First-principles data

bismite (Bi$_{2}$O$_{3}$) by r2SCAN => d$_{min}$(Bi–first shell) 2.134 Å, maximum distance from Bi to its first-shell neighbors 2.809 Å
AgZnBi (space group C2/m) by r2SCAN => d$_{min}$(Bi–first shell) 2.881 Å, maximum distance from Bi to its first-shell neighbors 3.834 Å
SrBiO$_{3}$ (space group P2$_{1}$/c) by r2SCAN => d$_{min}$(Bi–first shell) 2.129 Å, maximum distance from Bi to its first-shell neighbors 2.333 Å